Simulation summary

At the PBEsol level, La₂YAlO₆ [R-3, No. 148] (remark: doubtful) shows an electron effective mass m* of 2.59 m₀. According to revTPSS, InScPt₂Ga₂ [P-3m1, No. 164] has a N(E) within ~0.2 eV of EF of 0.448 states/eV per atom. According to PBEsol, CoAu₃ [Pm-3m, No. 221] (remark: not the ground state) has a N(E) within ~0.2 eV of EF of 1.608 states/eV per atom, a mean carrier speed at the Fermi energy of 1.944 10⁵ m/s, a shear modulus (VRH average) of 11.13 GPa, a Hill-averaged Young's modulus of 32.64 GPa, a C11 of 167.2 GPa and a C12 of 160.0 GPa. At the PBEsol level, Sc5TiZn6 [Immm] shows a N(E) within ~0.4 eV of EF of 0.879 states/eV per atom, a DOS spin polarization near EF of 0.51 %, a shear modulus (VRH average) of 46.74 GPa, a Hill-averaged Young's modulus of 119.3 GPa, a largest single-site spin moment (m_max) of 0.421 μ_B and a ν (Hill average) of 0.276. At the PBEsol+DMFT level, Cu4CoAl5 [P4/mmm] shows a maximum long-time d-shell magnetic moment in the paramagnetic phase of 0.303 μ_B, an instantaneous d-shell moment (maximum over sites) of 1.320 μ_B and a m*/m_band of 1.291. According to PBE0, CdMgSeTe [R3m, No. 160] has a volume of 30.7 Å3/atom. At the DD-r²SCANH level, C₄H₁₀Se [P1, No. 1] (+1.5% biaxial strain parallel to (010)) shows a calculated smallest valence-to-conduction band gap at the same k-point of 6.636 eV. According to PBEsol, ordered LaAs₀.₅Sb₀.₅ [Imma, No. 74] has a ΔE relative to the R-3m configuration of 17.35 meV/atom.